DFT results

Within PET-MAD-S 1.6 (machine-learned potential), a neutral vacant Ba site (next to 8 Ba, 3 Ge and 4 Sn) in Ba2SnGe (space group P21/m) (vs. pure elements, 32 atoms/cell) is found to have an E_f of 2.4 eV.
A neutral vacant Cd site in CdZn3S2Se2 (space group R3m) (vs. pure elements, 32 atoms/cell) was studied in r²SCAN+D4 (remark: doubtful), where its E_f equals 4.0 eV.
Within LDA, a neutral vacant Mo site (site 3 of 3) in W2Mo3AlN6 (space group P3m1) (vs. pure elements, 48 atoms/cell) (remark: doubtful: it includes the strain energy of another functional's geometry) is found to have an E_f of 3.0 eV.
Within HSE06, a neutral vacant Cu site (next to 8 Cu and 4 Rh) in RhPdCu6 (space group P4/mmm) (vs. pure elements, 32 atoms/cell) (remark: doubtful: it includes the strain energy of another functional's geometry) is found to have an E_f of 1.5 eV.